Simulation summary

Task: estimate the B2GP-PLYP-D3(BJ)//ωB97X-D3(BJ) result for gaseous SnCl(NH2)2 (name: diamidochlorotin) (remark: not checked against measurements).
Answer: ionization energy without geometry relaxation 8.05 eV, ionization energy (adiabatic) 7.29 eV, VEA 1.93 eV, adiabatic electron affinity (AEA) 2.77 eV and anion vertical detachment energy 3.54 eV

Task: estimate the HSE06 on r²SCAN geometries result for an O atom (bonded to 3 Ga; 2.91 Å from the defect) at an O vacancy holding one H (charge -1; as H on metal; the missing O was bonded to 2 Ga and 2 Zn; nearest metals Ga at 1.1 Å, Ga at 1.7 Å, Zn at 2.5 Å, Ga at 3.2 Å and Zn at 3.4 Å) in amorphous Ga-Zn oxide (Ga:Zn = 2:1) (remark: such values missed their lab check; a learned potential made the glass; metals trap two of the electrons, and in HSE06 such forms are almost never as stable as charge +1; includes a lasting rearrangement of the glass).
Answer: C_Q(¹⁷O) 4.93 MHz

Task: estimate the HISS result for a Ge dangling bond (backed by two Si and one Ge) near the interface of SiO2 on relaxed Si0.25Ge0.75(001) (1.4 Å into the Si0.25Ge0.75 from interface 1) (remark: one site in one model; shallow levels aren't counted).
Answer: q(E_F = E_VBM), Si0.25Ge0.75 1 e and stable charge q at the Si0.25Ge0.75 conduction-band edge Fermi level position -1 e

Q: What does harmonic transition-state theory on RPBE//rev-vdW-DF2 give for C2H6* → 2 CH3* on Ir(211) (remark: the reactant is unbound in this method, so this means little)?
A: The log10 of the forward rate coefficient in s⁻¹ at 200 °C is -4.4, the log10 of the forward rate coefficient in s⁻¹ at 300 °C is -1.5 and the log10 of the forward rate coefficient in s⁻¹ at 400 °C is 0.6.

Q: What does optB88-vdW//rev-vdW-DF2 give for the dissociation of Al(N(CH3)2)2F* into Al(N(CH3)2)F* and N(CH3)2* on Al-terminated γ-TiAl(110) (remark: this method puts whole depositions too far uphill)?
A: The reaction energy for separately adsorbed reactants and products is 0.35 eV.

Task: estimate the HSE06 on r²SCAN geometries result for an O atom (neighbours Ga at 1.87 Å (which has 3 O), In at 2.14 Å (6 O), In at 2.32 Å (5 O); 3.74 Å from the defect) at an O vacancy holding one H (charge -1; as H on metal; the missing O was bonded to 1 Ga and 2 Zn; nearest metals Zn at 2.0 Å, Zn at 2.0 Å, Ga at 2.1 Å, In at 2.6 Å and Ga at 3.3 Å) in amorphous oxide with a metal composition of In:Ga:Zn = 5:1:3 (remark: such values missed their lab check; a learned potential made the glass; metals trap two of the electrons, and in HSE06 such forms are almost never as stable as charge +1).
Answer: C_Q(¹⁷O) 2.66 MHz and EFG tensor asymmetry 0.77

Task: estimate the r²SCAN ΔSCF on HSE06 geometries result for a Si atom (bonded to 4 O at 1.57 to 1.82 Å; 2.8 Å from the defect's centre; 4.0 Å into the amorphous SiO2 from the interface at the Ga face (0001) of GaN) at an O vacancy (charge +2; 3.6 Å into the amorphous SiO2 from the interface at the Ga face (0001) of GaN) in a stack of SiO2/GaN (polar faces) (remark: atoms' shifts narrowly missed their lab check; one small model of the interface; atoms move off their sites; the frozen core made Si's shifts 12% too large in test molecules).
Answer: defect-induced shift in the Si 2p binding energy of the same atom 1.93 eV

Task: estimate the r2SCAN meta-GGA result for H at a vacancy trap site in cubic palladium in Fm-3m (equilibrium vacancies, 1 bar H2, compound formation excluded) (remark: not checked against measurements; run without spin, though r2SCAN would give the crystal moments).
Answer: log10 of the equilibrium concentration of dissolved H in atoms per host atom at 100 °C -13.9, log10 of the equilibrium concentration of dissolved H in atoms per host atom at 400 °C -8.9 and log10 of the equilibrium concentration of dissolved H in atoms per host atom at 800 °C -6.5

Q: What does ωB97M-V without VV10//ωB97X-D3(BJ) give for gaseous ReH (name: rhenium monohydride)?
A: The magnitude of the dipole moment is 1.36 D.

Q: What does r²SCAN+rVV10 give for one Xe atom in F-doped silicon oxide (SiOF) with 7 at.% F (amorphous Si36F8O68 model) (lowest-energy interstitial site of one cell, centre 3.17 Å from the nearest pristine host atom, shortest contact with the host Xe···O 3.35 Å) (remark: not checked against measurements; the glass is a bond-switching model)?
A: The incorporation energy E_inc (free-gas reference, negative means bound) is -0.28 eV and the zero-point energy correction to the solution energy is 0.01 eV.

Task: estimate the rev-vdW-DF2 on r²SCAN+rVV10 geometries result for the reaction Zn-O + HF → Zn-F + H-O of one molecule with one Zn-O bond in InGaZnO4 with an amorphous structure (one representative 2.08 Å bond forming angles of 86°, 110° and 116° at O, with 5 O ligands on the attacked Zn and 3 Zn and 1 In on the leaving O) (remark: the same calculation in r2SCAN+rVV10 missed its lab check on reaction energies; a learned potential made the glass; other bonds change too; the search is unsure in glasses with a metal; the molecule falls apart with no barrier).
Answer: Δ_rE relative to the infinitely separated molecule and glass, negative if exoergic -0.16 eV

Task: estimate the ωB97M-V//ωB97X-D3(BJ) result for gaseous TeS2 (name: tellurium disulfide).
Answer: adiabatic electron affinity (AEA) 2.77 eV

Q: What does r²SCAN+rVV10 give for rock salt GaN with Ca on 16.7% of the cation sites and Hf on 16.7% of the cation sites (stress-free, one quasi-random Ga32Ca8Hf8N48 cell) (remark: not checked against measurements)?
A: The a-axis lattice constant is 4.518 angstrom.

Task: estimate the PBEsol ΔSCF on r²SCAN+rVV10 geometries result for a surface N atom (bonded to 2 H and Si, and to Hf of the adsorbate; donating 2 H bonds to N; level with the adsorbate-free surface's top heavy atom; one of 2 alike) beside the adsorbed product of the step Hf-N-H* + AlMe3 → Hf-N-AlMe2* + CH4 (earlier: HfCl4 binds at N-H and loses Cl as HCl, then NH3 replaces the grafted group's Cl with NH2, releasing HCl (three times)) on β-Si3N4(0001) slab terminated by 6.0 NH2 and 6.0 NH per square nanometer of surface (adsorbate coverage of 0.67 per nm²) (remark: its lab check passed, but had no case like this; the product may have lower forms).
Answer: N 1s core-level binding energy (CLBE, from the surface's pre-adsorption vacuum level, aligned to one measured peak) 401.90 eV and XPS chemical shift of N 1s from the substrate component 1.34 eV

Task: estimate the LAK on r²SCAN geometries result for an O atom (bonded to 3 In; to 4 In without the defect; 1.36 Å from the defect) at interstitial H (charge +1; as a hydroxyl; nearest metals In at 2.6 Å, In at 2.6 Å, In at 2.7 Å, In at 2.8 Å and In at 2.8 Å) in amorphous indium-zinc oxide (1:1 In:Zn) (remark: such values missed their lab check; a learned potential made the glass; includes a lasting rearrangement of the glass).
Answer: C_Q(¹⁷O) -3.35 MHz

Q: What does RPBE//rev-vdW-DF2 give for the reaction Al(CH3)2Cl* → Al(CH3)Cl* + CH3* on Al/Ni-terminated NiAl(110) precovered with 12.8 Al per nm² (0.94 nm² cell)?
A: The activation energy from the adsorbed reactant is 0.10 eV, the transition-state energy referenced to the vapor-phase reactant is -0.39 eV and the difference in gas-referenced transition-state energy between the covered and clean surfaces (covered − clean) is -0.45 eV.

Q: What does rev-vdW-DF2 give for an adlayer of atomic N on Al-terminated θ-CuAl2(001) (1.46 nm² cell) (remark: not checked against measurements)?
A: The adsorbate formation energy averaged over the layer, 0.7 nm⁻², with the chemical potential set by N2(g) is -1.50 eV.

Task: estimate the r²SCAN+rVV10 result for the reaction HBr(g) → Br(surface) + 1/2 H2(g) on initially bare NiSi(010) surface (Pnma, shortest axis b) at an adsorbed Br coverage of 14.2 nm⁻² (1.13 nm² surface cell) (remark: not checked against measurements; a rebuilt layer, which a real surface needn't reach; the starting surface has a lower form).
Answer: coverage-averaged reaction energy, 0 → this coverage -0.91 eV

Task: estimate the r²SCAN + T-matrix and Boltzmann transport result for Se incorporated on the C sublattice in zinc-blende silicon carbide (q = +1, 1 unpaired spin, defect density 1e20 cm⁻³, without phonon-carrier scattering) (remark: this method missed its lab check on dopants that give free carriers; the defect's scattering is probably a little low; leaves out scattering by the defect's spin or reorientation; sensitive to a small gap between the defect's levels).
Answer: mean defect-induced phonon scattering rate at 2 THz 0.52 ns⁻¹, mean defect-induced phonon scattering rate at 3 THz 4.3 ns⁻¹, mean defect-induced phonon scattering rate at 4 THz 38 ns⁻¹, mean defect-induced phonon scattering rate at 6 THz 220 ns⁻¹, mean defect-induced phonon scattering rate at 8 THz 92 ns⁻¹ and mean defect-induced phonon scattering rate at 12 THz 97 ns⁻¹

Task: estimate the B2GP-PLYP-D3(BJ)//ωB97X-D3(BJ) result for the gas-phase dissociative electron attachment e⁻ + MoOBr → MoO + Br⁻ (remark: not checked against measurements).
Answer: E_th (thermochemical, 0 K) 0.97 eV

Q: What does DFT (PBEsol) give for polar orthorhombic (Pca21) Hf0.5Zr0.5O2 with Y on 6.25% of the cation sites and compensating vacancies on 1.56% of the O sites (clamped to the polar phase's (111) plane at +1% biaxial strain, in its own lowest orientation, one quasi-random Hf15Zr15Y2O63 cell) (remark: not checked against measurements)?
A: The energy difference from the polar Pca2_1 film, E − E_film(Pca2_1) is 0.0 meV per formula unit.

Task: estimate the ωB97M-V//ωB97X-D3(BJ) result for the gas-phase reaction between AlH(CH3)2 and OH yielding Al(CH3)2 and H2O by abstraction.
Answer: Eckart tunneling correction factor for the highest transition state at 100 °C 1, Eckart tunneling correction factor for the highest transition state at 200 °C 1, Eckart tunneling correction factor for the highest transition state at 300 °C 1 and Eckart tunneling correction factor for the highest transition state at 400 °C 1

Task: estimate the r²SCAN+rVV10 result for a lone Ru adatom on the Ge-alloyed Cu(100) surface, with Ge in 25% of top-layer sites (remark: functionals disagree on its spin; the added element's arrangement is assumed).
Answer: d_min(adatom–Cu) at the saddle point of the lowest-energy hopping path 2.35 angstrom, h_TS of the easiest hop (zero at the clean surface's outermost atom) 1.56 angstrom, Bader charge at the saddle point of the lowest-barrier hop 0.09 e and absolute Hirshfeld spin moment of the adatom at the saddle point of the easiest hop 2.21 μ_B

Q: What does transition-state theory on r²SCAN+rVV10 give for the reaction O-H* + Ru(tmm)(CO)3 → O-Ru(CO)3(tmm·H)* (Ru(tmm)(CO)3 = tricarbonyl(trimethylenemethane)ruthenium) at a full inhibitor layer of butylphosphonic acid (bound by BuPO3H2 + OH* → PC4H10O3* + H2O; 1.4 per nm²) on amorphous WO3 slab with a surface OH density of 4.1 per nm², modeling the native oxide on tungsten (surface cell area 1.46 nm², p = 10 Pa) (remark: not checked against measurements; one patch of a glass that a learned potential made; with estimated vibrations)?
A: The activation energy of the reaction from the adsorbed state, from the local Arrhenius slope at 250 °C is 0.66 eV, the log10 of the attempt frequency for reaction from the adsorbed state in s⁻¹ at 250 °C is 12.6, the log10(k/s⁻¹) from the adsorbed state at 250 °C is 6.2, the base-10 logarithm of the reverse rate coefficient in s⁻¹ at 250 °C is 4.3 and the lg(r_f / s⁻¹) per site, reverse reaction excluded, T = 250 °C is -1.1.